First-principles data

At the RPBE//rev-vdW-DF2 level, decomposition of adsorbed Rh(C$_2$H$_5$)(PF$_3$)$_2$ to adsorbed Rh(PF$_3$)$_2$ and adsorbed C$_2$H$_5$ on Al/Rh-terminated RhAl(110) (remark: this method puts whole depositions too far uphill) shows a reaction energy (each species adsorbed separately) of -0.58 eV. According to optB88-vdW//rev-vdW-DF2, the splitting of adsorbed N$_2$ into 2 adsorbed nitrogen atoms on the ruthenium (0001) surface carrying 9.8 NH species per square nanometer (in-plane cell area 1.02 nm²) (remark: not checked against measurements; the layer rearranges into a higher form than its reference, and a lower one may exist) has a reaction energy (each species adsorbed separately) of 0.57 eV. According to rev-vdW-DF2, the reaction SiCl3CH3* → CH3* + SiCl3* on Si-terminated TiSi(210) (axes b < c < a) (remark: not checked against measurements) has a reaction energy (each species adsorbed separately) of -0.61 eV. According to HSE06-D3(BJ)//r2SCAN+rVV10, the etch step (*N)3SiF + HF(g) + H2O(g) → (*N)2SiF2 + *NH + H2O(g) (HF breaking the Si-N back bond, with H2O as the proton's relay) on amorphous Si3N4 with 4.3 NH2 and 4.3 NH per nm² (bonded neighbors of one Si in the initial state: F (1.59 Å), N (1.73 Å), N (1.76 Å), N (1.78 Å), lateral cell area 1.16 nm²) (remark: not checked against measurements; its edge-sharing tetrahedra may be unusually reactive; one patch of a glass that a learned potential made; one site of one small amorphous model; the surface is metastable, as it has a lower form) has a reaction energy (from the separated reactants to the separated products) of -0.33 eV. At the r2SCAN+rVV10//rev-vdW-DF2 level, the decomposition of surface-bound CH$_3$NC(CH$_3$)NCH$_2$ to surface-bound CH$_3$NC(CH$_3$)NCH and hydrogen adatom on Ir(111) (remark: not checked against measurements) shows a reaction energy (each species adsorbed separately) of 0.04 eV. According to optB88-vdW//rev-vdW-DF2, Cp(ads) + O(ads) → cyclo[CCHCHCHCH](ads) + OH(ads) on the Rh(211) surface (remark: not checked against measurements) has a reaction energy (each species adsorbed separately) of 0.12 eV. At the r2SCAN+rVV10//rev-vdW-DF2 level, the reaction cyclo[CH(SiH)CHCHCHCH]* → (Cp)* + SiH* on Si-terminated NiSi2(111) (remark: not checked against measurements) shows a reaction energy (each species adsorbed separately) of 0.34 eV. According to RPBE//rev-vdW-DF2, the reaction Al(CH$_3$)$_3$Cl* + ScCl$_2$* → Al(CH$_3$)$_2$Cl* + Sc(CH$_3$)Cl$_2$* on the Al/Sc-terminated Al$_3$Sc(111) surface (remark: this method puts whole depositions too far uphill; an adsorbate has partly split) has a reaction energy (each species adsorbed separately) of -0.54 eV. At the r2SCAN+rVV10//rev-vdW-DF2 level, CH$_3$F* dissociation to CH$_3$* + F* on the CoAl(110) surface exposing both Al and Co (remark: not checked against measurements; the slab's lower magnetic state isn't used) shows a reaction energy (each species adsorbed separately) of -1.94 eV. At the optB88-vdW//r2SCAN+rVV10 level, the reaction Mo(PhEt)2 → Mo(PhEt)* + PhEt* (Mo(PhEt)2 = bis(ethylbenzene)molybdenum) at a full inhibitor layer of bis(dimethylamino)dimethylsilane (bound by SiMe2(NMe2)2 → SiC4H12N* + C2H6N*; 1.1 per nm²), less one molecule per cell, on clean (100) surface of TiN (A = 1.78 nm² per cell) (remark: not checked against measurements; a structure isn't fully relaxed) shows a reaction energy (from the separated reactants to the adsorbed products) of -2.39 eV. According to rev-vdW-DF2, the elementary step CCCCC* + * → CCC* + C2* on Al-terminated Al$_3$Ta(110) (remark: not checked against measurements) has a reaction energy (each species adsorbed separately) of -0.95 eV. According to RPBE//rev-vdW-DF2, the surface reaction SiI$_3$CH$_3$(ads) → SiI$_2$CH$_3$(ads) + I(ads) on C49-TiSi$_2$(021) with Si termination (lattice parameters a < c < b) (remark: not checked against measurements) has a reaction energy (each species adsorbed separately) of -1.05 eV. According to rev-vdW-DF2//r2SCAN+rVV10, the reaction O-SiMe2(NMe2)* + O → O-SiMe(NMe2)(CH2)* + OH (hydrogen abstraction by a radical; following O-H* + SiMe2(NMe2)2 → O-SiMe2(NMe2)* + HNMe2; the grafted Si is bonded to one O of the surface) on α-cristobalite SiO2(101) with 4.9 single silanols per nm² (1.63 nm² cell) (remark: not checked against measurements) has a reaction energy (from the separated reactants to the separated products) of 0.08 eV and a reaction energy (from the separated reactants to the separated products, at the best site found) of -0.14 eV. According to rev-vdW-DF2, the decomposition of adsorbed SiBrCl$_2$ to adsorbed SiBrCl and adsorbed Cl on the silicon-terminated (10$\bar{1}$1) face of hexagonal MoSi$_2$ (remark: not checked against measurements) has a reaction energy (each species adsorbed separately) of -0.88 eV. According to RPBE//rev-vdW-DF2, the reaction Co(CH3C(O)CHC(CH2)O)(acac)* → Co(acac)* + CH3C(O)CHC(CH2)O* on Si-terminated CoSi2(111) (acac: acetylacetonate) (remark: this method puts whole depositions too far uphill) has a reaction energy (each species adsorbed separately) of -1.00 eV. At the optB88-vdW//rev-vdW-DF2 level, CHNH$_2$* dissociation to CHNH* + H* on the HfN(100) surface exposing both Hf and N (remark: not checked against measurements; the program warned about an electronic state) shows a reaction energy (each species adsorbed separately) of -1.13 eV.